Within LAK on r²SCAN geometries, an In atom (bonded to 5 O; 3.62 Å from the defect) at an O vacancy holding one H (charge -1; as H on metal; the missing O was bonded to 2 In, 1 Ga and 1 Zn; nearest metals In at 1.9 Å, Ga at 1.9 Å, Zn at 2.0 Å, In at 2.7 Å and Ga at 3.6 Å) in amorphous InGaZnO4 (cooled at 270 K/ps) (remark: such values missed their lab check, which had only other elements; a learned potential made the glass; it may ionize in a larger cell; metals trap two of the electrons, and in HSE06 such forms are almost never as stable as charge +1; the sign means little, as η is near 1) is found to have a quadrupole coupling C_Q of ¹¹⁵In of 268 MHz.